Computed values

When the Mn3 Pt1 (311) surface (space group Pm3̄m) (t_film = 4.3 Å) is calculated with HSE (remark: doubtful: the result may owe much to the strain of another method's geometry), the electronic density of states near the Fermi level (within about 0.2 eV) is 0.357 states/eV per atom, the spin polarization around the Fermi energy is -34.76 % and the largest local spin magnetic moment μ_spin is 4.238 Bohr magnetons.
When FePt2Ni6 (space group C2/m) is calculated with r²SCAN, the electronic density of states near the Fermi level (within about 0.2 eV) is 0.879 states/eV per atom, the spin polarization around the Fermi energy is -65.21 % and the largest local spin magnetic moment μ_spin is 3.203 Bohr magnetons.